Simulation summary

## bixbyite O3Sc2, Zr_Sc-N_O, charge -2, on the Sc site with 6 O at 2.08 to 2.16 Å
DFT-r2SCAN results
remark: such values missed their lab check, which had only other elements
initial-state Sc 2p binding-energy shift from the perfect crystal (one atom 4.4 Å from the defect's centre): -0.77 eV